Computed values

With PBEsol+DMFT, we obtain for Au$_8$TiZr (space group P4/m, #83) a largest lasting magnetic moment of any d shell in the paramagnetic regime of 0.382 μB, a largest instantaneous d-shell magnetic moment of 1.685 μB and a mass enhancement factor of 1.222.

Calculations on Au$_2$S$_4$SnZn (space group I$\bar{4}$2m, #121) with DFT-PBEsol yield a lowest Γ-point phonon frequency excluding acoustic modes (imaginary reported as negative) of -35.19 cm-1.

With DFT-PBEsol, we obtain for Hg$_2$S$_5$Zn$_3$ (space group R3m, #160) (+2% uniaxial strain along [11-20], other dimensions held) a strain-induced change in total energy of 2.536 meV/atom and a σ (uniaxial, tension positive) of 1.867 GPa.

Calculations on AlB$_2$GaIn$_2$P$_6$ (space group P1, #1) with DD-PBE0 yield a calculated band gap of 1.10 eV.

Calculations on Cd$_5$Se$_2$Te$_4$Zn (space group Cm, #8) with DFT (LDA) yield an electron effective mass of 0.04 mₑ.

Calculations on Os3RuSe8 (space group R-3) with DFT (r2SCAN) yield a Hill-averaged shear modulus G$_H$ of 114.1 GPa, a VRH Young's modulus of 278.8 GPa, a maximum zone-centre vibrational frequency of the computational cell of 271.0 cm-1, an energy relative to the composition-weighted average of RuSe$_2$ and OsSe$_2$ in their Pa$\bar{3}$ forms of -0.909 meV/atom, a polycrystalline Poisson's ratio ν (Hill average) of 0.222 and an isotropic aggregate V$_P$ of 5.612 km/s.

With BEEF-vdW, we obtain for Cu$_2$W (space group P6/mmm, #191) (on the lattice of TiCu2) a lowest Γ-point phonon frequency excluding acoustic modes (imaginary reported as negative) of 55.95 cm-1.

Calculations on HfMo$_2$Nb (space group Fm$\bar{3}$m, #225) with SevenNet-0 (machine-learned potential) yield an E$_{form}$ of -0.20 eV/atom.

Calculations on AsSc$_2$ (space group P$\bar{6}$2m, #189) with DFT (r2SCAN) yield an E$_{form}$ of -1.10 eV/atom.

Calculations on Al$_2$AsIn$_2$PSb$_2$ (space group Fmm2, #42) (-2% uniaxial strain along [100]) with hybrid DFT (HSE06) yield a calculated band gap of 0.71 eV.

With PBEsol+D3(BJ), we obtain for InAl3PSb3 (space group R3m) an electron effective mass of 0.09 mₑ.

Calculations on B$_2$CS (space group I$\bar{4}$2d, #122) with PET-OMat-S (machine-learned potential) yield a C$_{44}$ of 228.1 GPa, a polycrystalline Poisson's ratio ν (Hill average) of 0.133, an isotropic aggregate V$_P$ of 12.71 km/s, a transverse elastic wave velocity in the polycrystal of 8.274 km/s and a Debye temperature from elastic constants of 1305 K.

Calculations on BeCd$_2$O$_3$ (space group Imm2, #44) with DFT (r2SCAN) yield a calculated E$_g$ (direct) of 0.928 eV.

With hybrid DFT (HSE06), we obtain for Ag2Ga2GeO6 (space group C2/m) (at 9 GPa) a calculated band gap of 2.63 eV.

With AK13, we obtain for Al7InO12 (space group Pm) a directionally averaged hole effective mass (harmonic mean) of 3.860 mₑ.

Calculations on Hf2B (space group R-3m) with DFT-PBEsol yield a calculated band gap of 0.00 eV.